vdW-DF3-opt2 gives Au7Cu in I4/mmm a volume of 16.8 Å³/atom.

r2SCAN predicts that CaYIr₂Ga in No. 44 has a density of states within about 0.2 eV of the Fermi level of 0.520 states/eV per atom, a shear modulus (Hill average) of 44.83 GPa, a Young's modulus (Hill average) of 119.2 GPa, a Poisson's ratio (Hill average) of 0.329, a longitudinal speed of sound in a polycrystal of 4.282 km/s and a transverse speed of sound in a polycrystal of 2.160 km/s.